## CoSi2 (Fm-3m, #225), suspended (100)-oriented film, 0.71 nm in thickness,, 5 atomic planes, Si termination on each side, ordered N adsorption on the top surface at 7.1 atoms nm⁻², [011] transport at 300 K
PBEsol on rescaled r²SCAN geometries results
remark: not checked against measurements
ballistic conductance per width (Fermi level shifted by -0.2 eV): 4.83 G₀/nm
ballistic conductance per width (Fermi level shifted by -0.1 eV): 4.54 G₀/nm
ballistic conductance per width (Fermi level shifted by +0.1 eV): 4.59 G₀/nm
ballistic conductance per width (Fermi level shifted by +0.2 eV): 4.72 G₀/nm